DFT results

bond cleavage in N2H4* yielding NH2NH* and H* on the (111) facet of Rh after preadsorption of 1.9 C5H4Et per nm² (1.57 nm² cell) was studied in rev-vdW-DF2 (remark: this method missed its lab check on clean surfaces' barriers; the clean surface's cell may differ in width), where its energy of the transition state less that on the clean surface, both relative to the gas equals 0.43 eV. Within RPBE//rev-vdW-DF2, the reaction chd* → cyclo[CH2CHCHCHCHCH]* + H* on Ru(0001) precovered with 2.9 tmm per nm² (1.02 nm² cell, chd: 1,3-cyclohexadiene, tmm: trimethylenemethane) (remark: it binds differently on the clean surface) is found to have an energy of the transition state less that on the clean surface, both relative to the gas of 4.17 eV. the dissociation of adsorbed CH3CH(CH3)OH into adsorbed CH3CH(CH2)OH and H on Br-precovered Mo(110) (5.3 Br atoms per nm²) (1.12 nm² cell) was studied in r²SCAN+rVV10//rev-vdW-DF2 (remark: the same calculation in rev-vdW-DF2 missed its lab check on clean surfaces' barriers), where its energy of the transition state less that on the clean surface, both relative to the gas equals 0.51 eV. Within r²SCAN+rVV10//rev-vdW-DF2, the reaction CH3OH* → CH3O* + H* on Ir(111) precovered with 2.9 CH2CHCH2 per nm² (1.03 nm² cell) (remark: the same calculation in rev-vdW-DF2 missed its lab check on clean surfaces' barriers; it binds differently on the clean surface) is found to have an energy of the transition state less that on the clean surface, both relative to the gas of 0.01 eV.